Calculated properties

CaPtAl4 [Cmcm], (110) facet, 4.0 Å film; HISS (remark: doubtful); density of states within about 0.2 eV of the Fermi energy 0.383 states/eV per atom
MnPtCuAl, (110) film, about 11 Å thick; HSE06; density of states within about 0.2 eV of the Fermi energy 0.326 states/eV per atom; spin polarization near the Fermi level -11.74 %; maximum local spin moment 4.421 μ_B
MgTi5N6 [C2/m], (010) facet, 8.9 Å film; HSE06; density of states within about 0.2 eV of the Fermi energy 0.271 states/eV per atom
Ga [Cmcm], (010) surface, 8.0 Å film; WC; density of states within about 0.2 eV of the Fermi energy 0.513 states/eV per atom
Ta3V [Fm-3m], (110) facet, 4.5 Å film; PBEsol; density of states within about 0.2 eV of the Fermi energy 1.544 states/eV per atom
Y3ScAg2 [P4/mmm]; PBEsol; density of states within about 0.2 eV of the Fermi energy 1.016 states/eV per atom
Ti2In3 [P4/m], (100) facet, 10.1 Å film; HSE06; density of states within about 0.2 eV of the Fermi energy 0.511 states/eV per atom
RhPt4 [R-3m], (10-11) surface, 9.5 Å film; HSE06; density of states within about 0.2 eV of the Fermi energy 1.139 states/eV per atom
V2WFe [Fm-3m], (110) facet, 4.2 Å film; LDA; density of states within about 0.2 eV of the Fermi energy 1.302 states/eV per atom
La2RhAs2 [P63/mmc]; rev-vdW-DF2; density of states within about 0.2 eV of the Fermi energy 0.685 states/eV per atom
La3Pt4Ge2 [C2/m], (010) facet, 6.5 Å film; vdW-DF-cx; density of states within about 0.2 eV of the Fermi energy 0.831 states/eV per atom
LaZn5Ga2 [Immm], (010) facet, 14.1 Å film; PBEsol; density of states within about 0.2 eV of the Fermi energy 0.314 states/eV per atom
Fe6SiGe2 [P-62m], (10-10) facet, 11.2 Å film; r²SCAN; density of states within about 0.2 eV of the Fermi energy 0.559 states/eV per atom; spin polarization near the Fermi level -47.34 %; maximum local spin moment 2.868 μ_B
BaSrPdAg [F-43m], (110) facet, 10.8 Å film; PBEsol (remark: doubtful); density of states within about 0.2 eV of the Fermi energy 0.673 states/eV per atom
Nb3WMo2, film with its surfaces parallel to the (010) planes, about 8 Å thick ({100} on the underlying tetragonal axes), with Cu for the outermost Mo; r²SCAN; density of states within about 0.2 eV of the Fermi energy 0.851 states/eV per atom
LaZnAl [C2/m], (100) facet, 7.6 Å film; LDA; density of states within about 0.2 eV of the Fermi energy 0.869 states/eV per atom
TaSn2 [Fddd], (100) facet, 8.4 Å film; optPBE-vdW; density of states within about 0.2 eV of the Fermi energy 0.703 states/eV per atom
Hf5MoRu4 [P4/mmm], (101) facet, 12.6 Å film; vdW-DF-C09; density of states within about 0.2 eV of the Fermi energy 0.586 states/eV per atom
PdSn [P63/mmc], (10-10) facet, 14.1 Å film; r²SCAN+rVV10; density of states within about 0.2 eV of the Fermi energy 0.512 states/eV per atom
Fe4Ni [R-3m], (10-11) facet, 8.4 Å film; r²SCAN+rVV10; density of states within about 0.2 eV of the Fermi energy 0.861 states/eV per atom; spin polarization near the Fermi level -67.29 %; maximum local spin moment 3.111 μ_B
LaScP [I4/mmm], (100) facet, 8.3 Å film; r²SCAN; density of states within about 0.2 eV of the Fermi energy 1.153 states/eV per atom
Cu2Sn3 [R-3c], (0001) surface, 10.5 Å film; HISS; density of states within about 0.2 eV of the Fermi energy 0.369 states/eV per atom
V2MoSi [Ama2], (110) facet, 7.7 Å film; PBEsol; density of states within about 0.2 eV of the Fermi energy 0.942 states/eV per atom
WNi3Zn2 [P4/mmm], (101) surface, 10.3 Å film; r²SCAN; density of states within about 0.2 eV of the Fermi energy 0.624 states/eV per atom
MgPtIn [I4mm], (110) facet, 14.7 Å film; WC; density of states within about 0.2 eV of the Fermi energy 0.364 states/eV per atom
Tm, film with its surfaces parallel to the (001) planes, about 8 Å thick, with Y for the outermost Tm; PBEsol (remark: doubtful); density of states within about 0.2 eV of the Fermi energy 3.986 states/eV per atom; spin polarization near the Fermi level -51.78 %
ZrWCoSi2 [I-4m2]; HSE06; density of states within about 0.2 eV of the Fermi energy 0.330 states/eV per atom; spin polarization near the Fermi level 0.52 %; maximum local spin moment 1.905 μ_B
TiVSn [I4/mmm], (001) facet, 21.4 Å film; HSE12s; density of states within about 0.2 eV of the Fermi energy 0.459 states/eV per atom
Ti5Ru4Rh [P4/mmm], (101) facet, 12.0 Å film; r²SCAN+SOC; density of states within about 0.2 eV of the Fermi energy 0.656 states/eV per atom
PdNi5 [P-6m2], (11-20) facet, 7.6 Å film; HISS; density of states within about 0.2 eV of the Fermi energy 0.196 states/eV per atom; spin polarization near the Fermi level -1.27 %; maximum local spin moment 1.018 μ_B
Pt2Pd5 [C2/m], (001) facet, 18.2 Å film; r²SCAN; density of states within about 0.2 eV of the Fermi energy 1.795 states/eV per atom
MgPtNiAl [F-43m]; HSE03; density of states within about 0.2 eV of the Fermi energy 0.388 states/eV per atom; average electron speed at the Fermi level 8.303 10⁵ m/s